First-principles data

compound, space group, case, theory, result
TaWMo2C4, P3m1, on the lattice of TaWMo2N4, PBE, electronic density of states near the Fermi level (within about 0.2 eV) 0.363 states/eV per atom
Ga2PAs, #31, -, PET-OMat-S (machine-learned potential), enthalpy of formation -0.37 eV atom⁻¹
Zn2CdO3, #156, "biaxial ε_∥ = +1%, (0001) plane", PBE, atomic volume 13.9 Å³/atom
Zr3HfO8, #1, "biaxial ε_∥ = -4.5%, (001) plane", GW (G0W0@PBEsol), theoretical bandgap 5.63 eV
TaSi2C3, P3m1, -, PET-OMat-S (machine-learned potential), "elastic stiffness coefficient c44 72.64 GPa; Poisson's ratio from the Hill-averaged bulk and shear moduli 0.269; speed of sound (longitudinal, polycrystalline) 7.287 km/s; transverse sound velocity v_t of the polycrystalline aggregate 4.095 km/s; elastic-constant Debye temperature T_D 596.7 K"
W4S5Se3, #156, "(0001) in-plane biaxial strain of -1.5%, no out-of-plane cell relaxation", GFN1-xTB (tight binding), theoretical minimum direct band gap 1.345 eV
Sn2GeSi, P3m1, -, PBEsol, atomic volume 27.7 Å³/atom
Al3N2As, #156, cell parameters taken from Al3N2P, r2SCAN, electronic density of states near the Fermi level (within about 0.2 eV) 0.162 states/eV per atom